First-principles data

a Si dangling bond (backed by two Si and one O) with added F near the interface of Al-doped HfO2/SiO2 on Si(001), 0.6 Å into the Si from interface 1, the upper (001) face of Si against SiO2 / r2SCAN (remark: one site in one model; the site was built around H, so may be tight; a lower structure may be missing; not checked against measurements) / passivation energy E_pass vs. molecular F2 (EF = Ev + Eg/2 of Si, exothermic if negative): -5.42 eV / defect passivation energy with HF as the reactant and 1/2 H2 as the byproduct (Fermi energy at the center of the silicon bandgap, negative if exothermic): -2.60 eV
V_O with added F near the a-HfO2/a-SiO2 interface (model 2), 0.3 Å into the a-HfO2 from interface 1 / HSE06 (remark: one site in one model; a lower structure may be missing; not checked against measurements) / passivation energy with respect to molecular F2 for EF at midgap of amorphous HfO2 (exothermic < 0): -4.37 eV / passivation energy relative to HF less 1/2 H2, EF at midgap of amorphous HfO2 (negative if exothermic): -1.47 eV